Computed values

B19 TiAu in Pmma, #51 by MACE-MPA-0 (machine-learned potential) → bulk elastic modulus 135 GPa
triclinic Sr₂CrN₃ in P1̄, #2, (001) slab, 18.1 Å thin film by r2SCAN+rVV10 → specific surface energy 1.1 J/m²
Hf6C in P-31m, Ge substituting for C, 1 in 4 by r2SCAN-L (remark: doubtful: it includes the strain energy of another functional's geometry) → energy of substitution 3.2 eV
melilite-type Ba₂CuGe₂O₇, N_O defect (next to 2 Ge), 1 out of 28 by PBEsol → total spin magnetic moment of the cell 5 μB, largest atomic spin magnetic moment 0.679 μB
hexagonal Sc₄SnC₂Se in P6̄m2, #187, (112̄0) slab, 8.5 Å thin film by PBEsol → electron work function 3.5 eV
In2SeS in P63mc, neutral Se vacancy (site 1 of 2), 48-atom cell by r2SCAN+D3(BJ) → theoretical largest eigenvalue gap in the neighborhood of the Fermi level 0.890 eV, theoretical HOMO-LUMO gap 0.890 eV
orthorhombic MgZr₃Pt₂PdAl₂ in Amm2, #38, (010) slab, 12.4 Å thin film by r2SCAN → theoretical E_g 0.0 eV
hexagonal TaCrAlC in P6₃mc, #186, (101̄0) slab, 5.1 Å thin film by PET-OMat-S (machine-learned potential) → specific surface energy 2.5 J/m²